{"compound": "GeCN2O", "space_group": "P2_1", "system": "+1.5% shear strain between [100] and [010]", "method": "HSE06@PBE", "theoretical bandgap [eV]": 5.40}
{"compound": "TaNbFe4Al2", "space_group": "R-3m", "method": "DFT (LDA)", "theoretical bandgap [eV]": 0.18}
{"compound": "HfZr2GeO8", "space_group": "P-4m2", "method": "DFT-PBE", "harmonic average of the effective mass of holes over crystal directions [mₑ]": 1.282}
{"compound": "CaSrGe2O6", "space_group": "P4/mmm", "method": "rigid-ion Morse (force field)", "incompressibility [GPa]": 207}
{"compound": "bismuth antimonate (BiSbO4)", "space_group": "Cmmm", "system": "+2.4% uniaxial strain along [010]", "method": "DFT-PBE", "lattice parameter along the a axis [angstrom]": 7.201, "unit-cell edge length b [angstrom]": 7.612, "unit cell dimension c [angstrom]": 3.292, "volumetric mass density [g/cm³]": 7.264, "average nearest-neighbor distance [angstrom]": 2.075, "shortest bond length from Sb to its first coordination sphere [angstrom]": 1.978}
{"compound": "titanium(IV) oxide(B)", "system": "+3.6% uniaxial strain along [010]", "method": "GFN1-xTB (tight binding)", "theoretical bandgap [eV]": 2.04, "experiment": "TiO2 (TiO2 (B), C2/m): band gap 3.0 eV (n-type)"}
{"compound": "WMo3SeTe7", "space_group": "P3m1", "system": "+3% uniaxial strain along [11-20], other dimensions held", "method": "rev-vdW-DF2", "remark": "doubtful", "strain energy [meV per atom]": 8.257}
{"compound": "Ti2N2FBr", "space_group": "Pmm2", "method": "LDA (VWN)", "theoretical minimum direct band gap [eV]": 0.518}
{"compound": "Sn3S4Se2", "space_group": "P-3m1", "method": "rVV10", "lattice parameter along the a axis [angstrom]": 3.805, "unit cell dimension c [angstrom]": 17.73, "volumetric mass density [g/cm³]": 4.797, "average nearest-neighbor distance [angstrom]": 2.667}
{"compound": "gamma-HMnO2", "space_group": "P2_1/c", "method": "DFT (r2SCAN)", "average electron effective mass [mₑ]": 1.56}
{"compound": "Ni3AgCu2Sn2", "space_group": "Cmmm", "system": "+0.8% biaxial strain in the (100) plane", "method": "DFT (r2SCAN)", "DOS within ~0.4 eV of E_F [states/eV per atom]": 0.492}
{"compound": "BiRuO3", "space_group": "R3c", "method": "AM05", "remark": "doubtful: it includes the strain energy of another functional's geometry", "formation energy from the elements [eV atom⁻¹]": -0.88}
{"compound": "HfZrSi2O8", "space_group": "C2/m", "method": "HSEsol", "theoretical minimum direct band gap [eV]": 4.290}
{"compound": "PbSiAs2", "space_group": "R3m", "system": "at 1.5 GPa", "method": "DFT (LDA)", "mean atomic volume [Å3/atom]": 26.2}
{"compound": "MoSSe", "system": "sheet", "method": "DFT (r2SCAN)", "average electron effective mass [mₑ]": 0.47}
{"compound": "Hf3TiO8", "space_group": "Pmmm", "method": "DFT (LDA)", "volumetric mass density [g/cm³]": 8.565, "average nearest-neighbor distance [angstrom]": 2.006}
{"compound": "Cu4InGa3O8", "space_group": "C2/m", "system": "+1.6% biaxial strain in the (001) plane", "method": "DFT (LDA)", "mean atomic volume [Å3/atom]": 11.3}
{"compound": "PdBi2S6", "space_group": "C2/m", "method": "rev-vdW-DF2", "volumetric mass density [g/cm³]": 5.627, "average nearest-neighbor distance [angstrom]": 2.371, "lattice parameter along the a axis [angstrom]": 9.327, "unit-cell edge length b [angstrom]": 4.556, "unit cell dimension c [angstrom]": 10.13, "β (conventional cell) [deg]": 100.7}
{"compound": "Li2ZnNb2O7", "space_group": "I4/mmm", "method": "DFT-PBE", "mean atomic volume [Å3/atom]": 11.8}
{"compound": "ordered Ga0.5Al0.5N", "space_group": "P3m1", "method": "GLLB-SC", "theoretical minimum direct band gap [eV]": 4.126}
{"compound": "HfWSi4", "space_group": "Amm2", "method": "DFT (r2SCAN)", "DOS within ~0.2 eV of E_F [states/eV per atom]": 0.422}
{"compound": "TiNb3Ru4", "space_group": "Cmmm", "system": "+2% uniaxial strain along [100], other dimensions held", "method": "DFT-PBEsol", "theoretical bandgap [eV]": 0.00}
{"compound": "3R-copper indium oxide", "system": "-1% biaxial strain in the (0001) plane", "method": "DFT-PBEsol", "perpendicular strain ε_⊥ along the (0001) normal [%]": 0.653}
{"compound": "Mg2CdHgTe4", "space_group": "Cm", "system": "+2% biaxial strain in the (010) plane", "method": "GLLB-SC", "harmonic average of the effective mass of holes over crystal directions [mₑ]": 0.300}